Simulation summary

When oxygen vacancy (V_O) close to the interface between amorphous HfO2 and amorphous Al2O3 (0.9 Å into the amorphous Al2O3 from interface 1, total charge +2, reaction: H in the O vacancy + H on a nearby anion → the vacancy + H2) is calculated with HSE06 + transition-state theory with a kT/h prefactor (remark: one path at one site in one model; not checked against measurements), the log10 of the zero-point-corrected reverse rate per second (at 125 °C) is -14.2 and the log10 of the zero-point-corrected reverse rate per second (at 400 °C) is -2.9.

When oxygen vacancy (V_O) close to the interface between amorphous HfO2 and amorphous SiO2 (0.3 Å into the amorphous HfO2 from interface 1, total charge 0, reaction: the O vacancy + H2 → 2 H on its cations) is calculated with HISS + transition-state theory with a kT/h prefactor (remark: one path at one site in one model; the H2 is bound to the site; not checked against measurements), the log10 of the zero-point-corrected reverse rate per second (at 125 °C) is -6.3 and the log10 of the zero-point-corrected reverse rate per second (at 400 °C) is 1.8.

We ran HSE06 + transition-state theory with a kT/h prefactor on near-interface regular oxygen atom, a-Al2O3 on a-InGa3Zn2O8 (3.9 Å into the amorphous InGa3Zn2O8 from interface 2, total charge +1, reaction: O-H → H on another O, sought towards the channel's middle) (remark: one path at one site in one model; not checked against measurements) and found that its log10 of the zero-point-corrected reverse rate per second (at 125 °C) is 2.8 and its log10 of the zero-point-corrected reverse rate per second (at 400 °C) is 7.2.

When an O vacancy near the interface of amorphous Al2O3 on amorphous InGaZn4O7 (2.1 Å into the amorphous Al2O3 from interface 2, total charge +1, reaction: H in the O vacancy → the vacancy + H on a nearby anion) is calculated with HSE06 + transition-state theory with a kT/h prefactor (remark: one path at one site in one model; not checked against measurements), the log10 of the zero-point-corrected reverse rate per second (at 125 °C) is -0.1 and the log10 of the zero-point-corrected reverse rate per second (at 400 °C) is 5.4.

When a normal Si-Si bond close to the Si(001)/SiO2 interface in model 3 (1.6 Å into the Si from interface 1, total charge 0, reaction: Si-Si + H2 → Si-H + H-Si) is calculated with RPBE + transition-state theory with a kT/h prefactor (remark: one path at one site in one model; not checked against measurements), the log10 of the zero-point-corrected reverse rate per second (at 125 °C) is -3.5 and the log10 of the zero-point-corrected reverse rate per second (at 400 °C) is 3.4.

When a regular Al-O bond near the interface of Al2O3 on As-terminated In0.5Ga0.5As(001) (1.0 Å into the amorphous Al2O3 from interface 1, the upper As-terminated (001) face of In0.5Ga0.5As against Al2O3, total charge 0, reaction: Al-O + H2O → Al-OH + H-O) is calculated with r2SCAN + transition-state theory with a kT/h prefactor (remark: one path at one site in one model; the bonds that change differ from those named; not checked against measurements), the log10 of the zero-point-corrected reverse rate per second (at 125 °C) is -20.0 and the log10 of the zero-point-corrected reverse rate per second (at 400 °C) is -6.3.

When a C dangling bond back-bonded to three Si atoms near the Al2O3/4H-SiC(0001) interface (1.0 Å into the 4H-SiC from interface 2, the C face, (000-1), of 4H-SiC against Al2O3, total charge 0, reaction: among the atoms of C• + H2, a step that breaks C-H and Al-H and forms C-H, Al-H and Al-H) is calculated with RPBE + transition-state theory with a kT/h prefactor (remark: one path at one site in one model; a more direct path may be much lower; an end point may not be fully relaxed; more than one step, with one saddle converged; the same calculation in HSE06 missed its lab check), the log10 of the zero-point-corrected reverse rate per second (at 125 °C) is 2.2 and the log10 of the zero-point-corrected reverse rate per second (at 400 °C) is 6.8.

We ran r2SCAN + transition-state theory with a kT/h prefactor on oxygen vacancy (V_O) close to the interface between amorphous HfO2 and amorphous InGaZn4O7 (5.5 Å into the amorphous HfO2 from interface 2, total charge +2, reaction: H in the O vacancy + H on a nearby anion → the vacancy + H2) (remark: one path at one site in one model; the H2 is bound to the site; more than one step, with one saddle converged; not checked against measurements) and found that its log10 of the zero-point-corrected reverse rate per second (at 125 °C) is 9.3 and its log10 of the zero-point-corrected reverse rate per second (at 400 °C) is 11.0.

We ran r2SCAN + transition-state theory with a kT/h prefactor on near-interface regular oxygen atom, a-SiO2 on a-InGaZnO4 (6.4 Å into the amorphous InGaZnO4 from interface 1, total charge +1, reaction: O-H → H on another O, sought towards the channel's middle) (remark: one path at one site in one model; not checked against measurements) and found that its log10 of the zero-point-corrected reverse rate per second (at 125 °C) is 10.9 and its log10 of the zero-point-corrected reverse rate per second (at 400 °C) is 12.0.

When nitrogen vacancy (V_N) in the vicinity of the Si3N4/Si(001) interface (0.3 Å into the amorphous Si3N4 from interface 1, total charge +1, reaction: among the atoms of the N vacancy + H2, a step that breaks H-H and forms Si-H, Si-N and Si-H) is calculated with r2SCAN + transition-state theory with a kT/h prefactor (remark: one path at one site in one model; a more direct path may be much lower; not checked against measurements), the log10 of the zero-point-corrected reverse rate per second (at 125 °C) is -15.0 and the log10 of the zero-point-corrected reverse rate per second (at 400 °C) is -3.4.

When a Si dangling bond (backed by three N) near the interface of SiO2 on Si3N4 (2.0 Å into the amorphous Si3N4 from interface 1, total charge 0, reaction: Si-H → bare Si + H on a nearby anion) is calculated with r2SCAN + transition-state theory with a kT/h prefactor (remark: one path at one site in one model; the products have a lower arrangement; not checked against measurements), the log10 of the zero-point-corrected reverse rate per second (at 125 °C) is -2.3 and the log10 of the zero-point-corrected reverse rate per second (at 400 °C) is 4.2.

When a regular near-interface C-C bond in SiO2/polar-face 4H-SiC (model 4) (1.1 Å into the 4H-SiC from interface 1, the Si face, (0001), of 4H-SiC against SiO2, total charge +1, reaction: among the atoms of C-H-C, a step that breaks C-H and forms C-C and O-H) is calculated with HSE06 + transition-state theory with a kT/h prefactor (remark: one path at one site in one model; a more direct path may be much lower; the products have a lower arrangement; not checked against measurements), the log10 of the zero-point-corrected reverse rate per second (at 125 °C) is -3.2 and the log10 of the zero-point-corrected reverse rate per second (at 400 °C) is 3.6.

We ran HISS + transition-state theory with a kT/h prefactor on a normal Si-Si linkage near the interface of Si-lattice-matched strained Si0.75Ge0.25(001) with SiO2 (1.6 Å into the Si0.75Ge0.25 from interface 1, total charge 0, reaction: Si-Si + HF → Si-F + H-Si) (remark: one path at one site in one model; the products have a lower arrangement; not checked against measurements) and found that its log10 of the zero-point-corrected reverse rate per second (at 125 °C) is -9.0 and its log10 of the zero-point-corrected reverse rate per second (at 400 °C) is 0.2.

When a regular O atom near the interface of amorphous HfO2 on amorphous In3GaZn2O8 (3.4 Å into the amorphous HfO2 from interface 2, total charge +1, reaction: O-H → H on another O, sought towards the channel's middle) is calculated with r2SCAN + transition-state theory with a kT/h prefactor (remark: one path at one site in one model; the products have a lower arrangement; not checked against measurements), the log10 of the zero-point-corrected reverse rate per second (at 125 °C) is 10.6 and the log10 of the zero-point-corrected reverse rate per second (at 400 °C) is 11.8.

When a threefold-coordinated Ga atom with one dangling bond and three N neighbours, near the interface between Si3N4 and the polar faces of GaN (0.6 Å into the GaN from interface 1, the Ga face, (0001), of GaN against Si3N4, total charge 0, reaction: Ga• + H2 → Ga-H + H) is calculated with r2SCAN + transition-state theory with a kT/h prefactor (remark: one path at one site in one model; a route with other bond changes is lower; the released atom ends up bonded, not free; an end point may not be fully relaxed; not checked against measurements), the log10 of the zero-point-corrected reverse rate per second (at 125 °C) is 10.5 and the log10 of the zero-point-corrected reverse rate per second (at 400 °C) is 11.7.

We ran HSE06 + transition-state theory with a kT/h prefactor on a Si dangling bond (backed by three Si, a model of the Pb1 centre) near the interface of Si4O5N2 on a Si(001) substrate (1.0 Å into the Si from interface 2, total charge +1, reaction: Si-H + H in a bond of the channel → bare Si + H2) (remark: one path at one site in one model; the H2 is bound to the site; this method missed its lab check) and found that its log10 of the zero-point-corrected reverse rate per second (at 125 °C) is 7.6 and its log10 of the zero-point-corrected reverse rate per second (at 400 °C) is 10.0.

We ran HISS + transition-state theory with a kT/h prefactor on a Si•(Si₂Ge) dangling bond near the HfO2/SiO2/Si0.75Ge0.25(001) interface with the Si0.75Ge0.25 held to the Si in-plane lattice (0.4 Å into the Si0.75Ge0.25 from interface 1, the upper (001) face of Si0.75Ge0.25 against SiO2, total charge +1, reaction: Si-H → bare Si + H in a nearby bond) (remark: one path at one site in one model; the products have a lower arrangement; the same calculation in HSE06 missed its lab check) and found that its log10 of the zero-point-corrected reverse rate per second (at 125 °C) is 4.5 and its log10 of the zero-point-corrected reverse rate per second (at 400 °C) is 8.1.

We ran HSE06 + transition-state theory with a kT/h prefactor on oxygen vacancy (V_O) close to the interface between amorphous Al2O3 and amorphous InGaZnO4 (0.4 Å into the amorphous Al2O3 from interface 2, total charge +1, reaction: H in the O vacancy → the vacancy + H on a nearby anion) (remark: one path at one site in one model; the products have a lower arrangement; not checked against measurements) and found that its log10 of the zero-point-corrected reverse rate per second (at 125 °C) is 7.5 and its log10 of the zero-point-corrected reverse rate per second (at 400 °C) is 9.9.

We ran HSE06 + transition-state theory with a kT/h prefactor on oxygen vacancy (V_O) close to the interface between amorphous Al2O3 and amorphous In3GaZn2O8 (2.2 Å into the amorphous Al2O3 from interface 1, total charge +2, reaction: H in the O vacancy + H on a nearby anion → the vacancy + H2) (remark: one path at one site in one model; not checked against measurements) and found that its log10 of the zero-point-corrected reverse rate per second (at 125 °C) is 10.7 and its log10 of the zero-point-corrected reverse rate per second (at 400 °C) is 11.8.

When oxygen vacancy (V_O) close to the interface between amorphous HfO2 and amorphous In2O3 (1.6 Å into the amorphous In2O3 from interface 2, total charge 0, reaction: the O vacancy + H2 → 2 H on its cations) is calculated with HSE06 + transition-state theory with a kT/h prefactor (remark: one path at one site in one model; may include a change elsewhere in the stack; not checked against measurements), the log10 of the zero-point-corrected reverse rate per second (at 125 °C) is 3.1 and the log10 of the zero-point-corrected reverse rate per second (at 400 °C) is 7.3.

We ran r2SCAN + transition-state theory with a kT/h prefactor on silicon dangling bond with two Si neighbors and one O neighbor, near the interface of a HfO2/SiO2 bilayer on Si(001) (0.6 Å into the Si from interface 1, the upper (001) face of Si against SiO2, total charge 0, reaction: Si-H → bare Si + H on a nearby anion) (remark: one path at one site in one model; the products have a lower arrangement; the same calculation in HSE06 missed its lab check) and found that its log10 of the zero-point-corrected reverse rate per second (at 125 °C) is 10.9 and its log10 of the zero-point-corrected reverse rate per second (at 400 °C) is 11.9.

We ran r2SCAN + transition-state theory with a kT/h prefactor on an O vacancy near the interface of Al2O3 on GaN(0001) (0.8 Å into the amorphous Al2O3 from interface 1, the Ga face, (0001), of GaN against Al2O3, total charge +1, reaction: H in the O vacancy → the vacancy + H on a nearby anion) (remark: one path at one site in one model; the products have a lower arrangement; not checked against measurements) and found that its log10 of the zero-point-corrected reverse rate per second (at 125 °C) is 7.1 and its log10 of the zero-point-corrected reverse rate per second (at 400 °C) is 9.7.

When regular Si-O bond near the a-La2O3/a-SiO2 interface (2.7 Å into the amorphous SiO2 from interface 1, total charge 0, reaction: Si-O + H2O → Si-OH + H-O) is calculated with r2SCAN+rVV10 + transition-state theory with a kT/h prefactor (remark: one path at one site in one model; more than one step, with one saddle converged; not checked against measurements), the log10 of the zero-point-corrected reverse rate per second (at 125 °C) is -8.4 and the log10 of the zero-point-corrected reverse rate per second (at 400 °C) is 0.5.

When a near-interface Ge dangling bond backed by three Ge, GeO2 on Ge(001) (1.5 Å into the Ge from interface 2, total charge 0, reaction: Ge-H → bare Ge + H in a nearby bond) is calculated with RPBE + transition-state theory with a kT/h prefactor (remark: one path at one site in one model; may include a change elsewhere in the stack; more than one step, with one saddle converged; the products have a lower arrangement; not checked against measurements), the log10 of the zero-point-corrected reverse rate per second (at 125 °C) is 7.3 and the log10 of the zero-point-corrected reverse rate per second (at 400 °C) is 9.9.

We ran r2SCAN + transition-state theory with a kT/h prefactor on oxygen vacancy (V_O) close to the interface between amorphous HfO2 and amorphous InGaZnO4 (1.0 Å into the amorphous InGaZnO4 from interface 1, total charge +1, reaction: H in the O vacancy → the vacancy + H on a nearby anion) (remark: one path at one site in one model; may include a change elsewhere in the stack; the products have a lower arrangement; not checked against measurements) and found that its log10 of the zero-point-corrected reverse rate per second (at 125 °C) is 4.9 and its log10 of the zero-point-corrected reverse rate per second (at 400 °C) is 8.4.

We ran HISS + transition-state theory with a kT/h prefactor on an interface-adjacent O vacancy for o-Hf0.5Zr0.5O2(100) on a-SiO2 (0.3 Å into the orthorhombic Hf0.5Zr0.5O2 from interface 1, total charge 0, reaction: the O vacancy + H2 → 2 H on its cations) (remark: one path at one site in one model; the bonds that change differ from those named; not checked against measurements) and found that its log10 of the zero-point-corrected reverse rate per second (at 125 °C) is -9.1 and its log10 of the zero-point-corrected reverse rate per second (at 400 °C) is 0.1.

We ran RPBE + transition-state theory with a kT/h prefactor on a regular Zn-O bond near the interface of amorphous HfO2 on amorphous InGa3Zn2O8 (0.2 Å into the amorphous InGa3Zn2O8 from interface 2, total charge 0, reaction: Zn-O + H2 → Zn-H + H-O) (remark: one path at one site in one model; not checked against measurements) and found that its log10 of the zero-point-corrected reverse rate per second (at 125 °C) is 4.9 and its log10 of the zero-point-corrected reverse rate per second (at 400 °C) is 8.4.

We ran r2SCAN + transition-state theory with a kT/h prefactor on a threefold-coordinated N with a dangling bond (bonded to two Al and one Ga) near SiO2/Al0.25Ga0.75N interfaces on polar Al0.25Ga0.75N faces (0.8 Å into the Al0.25Ga0.75N from interface 2, the N face, (000-1), of Al0.25Ga0.75N against SiO2, total charge 0, reaction: N• + H2 → N-H + H) (remark: one path at one site in one model; not checked against measurements) and found that its log10 of the zero-point-corrected reverse rate per second (at 125 °C) is 6.5 and its log10 of the zero-point-corrected reverse rate per second (at 400 °C) is 9.4.

When near-interface V_O, SiO2 on Si-strained Si0.5Ge0.5(001) (0.9 Å into the Si0.5Ge0.5 from interface 1, total charge 0, reaction: Si-Si + H2 → Si-H + H-Si) is calculated with r2SCAN + transition-state theory with a kT/h prefactor (remark: one path at one site in one model; not checked against measurements), the log10 of the zero-point-corrected reverse rate per second (at 125 °C) is -12.0 and the log10 of the zero-point-corrected reverse rate per second (at 400 °C) is -1.6.

We ran HISS + transition-state theory with a kT/h prefactor on an oxygen vacancy near the a-Al2O3/β-Ga2O3(-201) interface (5.0 Å into the amorphous Al2O3 from interface 1, total charge +1, reaction: H in the O vacancy → the vacancy + H on a nearby anion) (remark: one path at one site in one model; not checked against measurements) and found that its log10 of the zero-point-corrected reverse rate per second (at 125 °C) is 5.6 and its log10 of the zero-point-corrected reverse rate per second (at 400 °C) is 8.8.

We ran r2SCAN+rVV10 + transition-state theory with a kT/h prefactor on an O vacancy near the interface of an amorphous HfO2 layer on a WS2 monolayer (3.2 Å into the amorphous HfO2 from interface 1, total charge +1, reaction: H in the O vacancy → the vacancy + H on a nearby anion) (remark: one path at one site in one model; the products have a lower arrangement; not checked against measurements) and found that its log10 of the zero-point-corrected reverse rate per second (at 125 °C) is 9.5 and its log10 of the zero-point-corrected reverse rate per second (at 400 °C) is 11.1.